Computed values

Compound, Case, Method, Remark, Fermi level position above the In0.5Ga0.5As VBM where the stable charge state changes between 0 and -1 [eV], Conduction band minimum of In0.5Ga0.5As minus the (0/-1) charge transition level [eV], (0/-1) charge transition level above the a-Al2O3 VBM [eV], E_CBM(a-Al2O3) − ε(0/-1) [eV]
interstitial H near the interface of Al2O3 on cation-terminated In0.5Ga0.5As(001), "4.4 Å into the amorphous Al2O3 from interface 1, the upper cation-terminated (001) face of In0.5Ga0.5As against Al2O3, bonded to 1 O at charge +1, bonded to 1 Al at charge -1", HSE, one site in one model; one charge is only metastable; this method missed its lab check, -0.69, 1.21, 1.48, 3.96